Crystal & Symmetry & System & Theory & Remark & Result & observed \\
\hline
Co3Pt3Fe2 & P4mm & - & DFT (PBEsol) & - & volumetric mass density 14.48 g/cm³; nearest-neighbor distance averaged over all atoms 2.513 angstrom; cell parameter a 3.734 angstrom; c-axis lattice parameter 7.188 angstrom; avg. NN distance at the Co site (12 neighbors) 2.552 angstrom & - \\
BPS4 & I222 & ε_biax = +1.2% in the (001) plane & r2SCAN+D3(BJ) & - & maximum distance from P to its first-shell neighbors 2.044 angstrom; relative change in the (001) interplanar spacing -1.278 % & - \\
InTe & R3m & on the lattice of InSe & PBE+D3(BJ) & doubtful & elastic modulus C44 16.58 GPa; Voigt-Reuss-Hill Poisson ratio ν_VRH 0.364 & - \\
Sn2Fe3Mn3N2 & P-4m2 & - & DFT (PBE) & doubtful & formation energy -0.08 eV per atom & - \\
CaCl2 & Fm-3m & - & DFT (PBEsol) & - & computed electronic band gap 4.70 eV & CaCl2 (Pnnm): band gap 10.5 eV (single crystal, XPS and quantum yield) \\
Na2SiO3 & Cmc21 & ε_biax = -1.2% in the (010) plane & DFT (PBEsol) & - & maximum distance from Si to its first-shell neighbors 1.690 angstrom; relative change in the (010) interplanar spacing 0.991 % & - \\
B8N6PAs & Pmm2 & - & GFN1-xTB (tight binding) & - & computed electronic band gap 0.00 eV & - \\
I2O5 & P21/c & - & DFT (r2SCAN) & - & shortest bond length from O to its first coordination sphere 1.775 angstrom; maximum distance from O to its first-shell neighbors 1.976 angstrom & - \\
V3Al3P8 & R3 & - & PET-OMat-S (machine-learned potential) & - & Voigt–Reuss–Hill shear modulus 12.41 GPa; E_VRH 34.65 GPa; elastic modulus C11 75.11 GPa; elastic modulus C12 47.93 GPa; elastic modulus C13 49.27 GPa; elastic modulus C33 60.63 GPa & - \\
KSbO3 & Pnma & - & HSE06@PBE & doubtful: a single step from semilocal orbitals may not be sound here & computed electronic band gap 0.56 eV & - \\
GeBi2Sb2Te7 & P-3m1 & uniaxially strained by +3% along [11-20] & rev-vdW-DF2 & - & cell parameter a 4.360 angstrom; c-axis lattice parameter 23.46 angstrom; volumetric mass density 6.877 g/cm³; nearest-neighbor distance averaged over all atoms 3.058 angstrom; shortest bond length from Te to its first coordination sphere 3.009 angstrom; maximum distance from Te to its first-shell neighbors 3.269 angstrom & - \\
Zr3C2N & P63/mcm & - & r2SCAN+D3(BJ)-ATM & - & average DOS within approximately ±0.4 eV of the Fermi level 0.308 states/eV per atom & - \\
rock-salt PbSe & Fm-3m & +2% biaxial strain in the (111) plane, other dimensions held & DFT (PBEsol) & - & lowest optical phonon frequency at Γ (imaginary shown as negative) 29.91 cm⁻¹ & - \\
HfZrNbN3 & Imm2 & - & DFT (PBE) & - & formation energy -1.62 eV per atom & - \\
YPb2NbO6 & Amm2 & on the lattice of LaPb2NbO6 & vdW-DF & - & computed electronic band gap 3.07 eV & - \\
Ba2STe & R-3m & ε_biax = -1.5% in the (0001) plane & HSE06@PBE & - & computed electronic band gap 2.19 eV & - \\
MoTiNa2O6 & R3 & ε_biax = +3% in the (0001) plane & DFT (PBEsol) & doubtful & CBM effective mass 1.35 m_e & - \\
NbTa2ZrN4 & Cmmm & at 3 GPa & DFT (PBE) & - & cell volume per atom 11.0 Å3/atom & - \\
Hf2ZrNb2N5 & Immm & +1.5% biaxial strain in the (001) plane & DFT (PBEsol) & - & maximum distance from N to its first-shell neighbors 2.260 angstrom; relative change in the (001) interplanar spacing -1.202 % & - \\
Ge3HfO8 & P2/m & - & DFT (r2SCAN) & - & cell volume per atom 10.1 Å3/atom & - \\
Cu2Ni2Co & R3m & ε_biax = -0.75% in the (0001) plane & DFT (PBEsol) & - & cell volume per atom 10.6 Å3/atom & - \\
SnHf2SiO8 & Cmm2 & - & DFT (PBE) & - & maximum distance from O to its first-shell neighbors 2.113 angstrom & - \\
Cd3SeTe2 & Imm2 & using the Hg3SeTe2 cell parameters & DFT-LDA & - & compression modulus 45 GPa & - \\
Ga5P3As2 & R3m & -2.25% biaxial strain in the (0001) plane & DFT (PBE) & - & relative change in the (0001) interplanar spacing 0.977 % & - \\
Ag3HBr2 & P-3m1 & - & DFT (PBE) & without LO-TO splitting & highest Γ-point phonon frequency 477 cm⁻¹ & - \\
Sn4Au2HfCa & P4/mmm & - & rSCAN & - & average DOS within approximately ±0.2 eV of the Fermi level 0.459 states/eV per atom & - \\
TaBiCd2O6 & R-3 & ε_biax = -2% in the (0001) plane & DFT (PBE) & - & average in-plane stress (tensile positive) -5.719 GPa & - \\
Al2B2N3Sb & Amm2 & at 8 GPa & DFT (PBE) & - & average DOS within approximately ±0.2 eV of the Fermi level 0.164 states/eV per atom & - \\
GaAg4Cu2Si & R-3m & - & DFT-LDA & - & computed electronic band gap 0.00 eV & - \\
SnTiHf2S8 & - & 2D sheet, uniaxially strained in-plane by +1.5%, normal to a shortest lattice vector, remaining dimensions unchanged & HSEsol & doubtful: the step to a band edge, which was taken from another method's bands, may not hold here & ionization energy 6.97 eV & - \\
Al5As4Sb & I-4m2 & ε_biax = +1% in the (001) plane & DFT (PBEsol) & - & cell volume per atom 24.3 Å3/atom & - \\
Hf2CaO5 & Cmcm & ε_biax = -0.75% in the (001) plane & DFT (r2SCAN) & - & CBM effective mass 0.50 m_e & - \\